DFT results

crystal, space group, system, functional, Si-C bond length (most elongated bond of this type) under a shear strain of 17.5% [Å], Si-C bond length (most elongated bond of this type) under a shear strain of 21% [Å], Si-C bond length (most elongated bond of this type) under a shear strain of 24.5% [Å], Si-C bond length (most elongated bond of this type) under a shear strain of 28% [Å], Si-C bond length (most elongated bond of this type) under a shear strain of 31.5% [Å], Si-C bond length (most elongated bond of this type) under a shear strain of 35% [Å]
SiC, "F-43m, #216", pure shear stress on the (110) plane in the [1-10] direction, r2SCAN, 1.897, 1.901, 1.906, 1.912, 1.919, 1.927